Computed values

Q: What does PBE0-D3(BJ)/SMD//B3LYP-D4 give for the Si-C hydrolysis step in acidic wet etching of low-k OSG (modeled by the Si(CH$_3$)$_2$(OH)-CH$_3$ cluster) with aqueous H$_3$O⁺ (dissociative reaction path, 1 M etchant, 3 added explicit waters) (remark: this method missed its lab check; probably too high, as the hydronium must stay beside the bond)?
A: The reactant-complex free energy at 25 °C, referenced to the free reactants is 23.4 kJ mol⁻¹, the Gibbs energy of the first transition state relative to the separated reactants (Si-C breaks and 2 H transfers, 25 °C) is 151.2 kJ/mol, the Gibbs energy of the first intermediate relative to the separated reactants (with the bond broken and nothing in its place, 25 °C) is 115.0 kJ/mol, the G$_{IM2}$ − ΣG(isolated reactants) at 25 °C (bond-cleaved intermediate with the vacated site unoccupied) is 113.0 kJ mol⁻¹ and the Gibbs energy ΔG of the post-reactive complex relative to the reactants at infinite separation (25 °C) is -64.8 kJ mol⁻¹.